Simulation summary

IrPS (P213) by a calculation of effective masses (r2SCAN on HSE06's structure, without spin-orbit coupling) -> m$_{h}$* along the lightest direction 0.62 mₑ, maximum eigenvalue of the hole effective-mass tensor 0.62 mₑ, splitting between the top two valence bands at the VBM 0.13 eV, smallest vertical gap to the next band up among states near the conduction band edge 0.80 eV, smallest separation ΔE$_{min}$ to the next band for near-edge hole states 0.00 eV, magnitude of the exchange splitting of the conduction band edge 0.00 eV
Cd$_{2}$LaSbO$_{6}$ (R3, No. 146) by a calculation of effective masses (r2SCAN on HSE06's structure, without spin-orbit coupling) -> m$_{h}$* along the lightest direction 4.14 mₑ, maximum eigenvalue of the hole effective-mass tensor 4.21 mₑ, splitting between the top two valence bands at the VBM 0.15 eV, smallest vertical gap to the next band up among states near the conduction band edge 2.79 eV, smallest separation ΔE$_{min}$ to the next band for near-edge hole states 0.00 eV
BaLi$_{2}$GeO$_{4}$ (I-42m, No. 121) by a calculation of effective masses (r2SCAN on HSE06's structure, without spin-orbit coupling) -> m$_{h}$* along the lightest direction 1.24 mₑ, maximum eigenvalue of the hole effective-mass tensor 2.60 mₑ, splitting between the top two valence bands at the VBM 0.60 eV, smallest vertical gap to the next band up among states near the conduction band edge 1.34 eV, smallest separation ΔE$_{min}$ to the next band for near-edge hole states 0.00 eV, magnitude of the exchange splitting of the conduction band edge 0.00 eV
beta-ZrNI by r2SCAN+D4 -> m$_{h}$* along the lightest direction 0.53 mₑ, maximum eigenvalue of the hole effective-mass tensor 3.85 mₑ, splitting between the top two valence bands at the VBM 0.00 eV, average in-plane electron effective mass 0.57 mₑ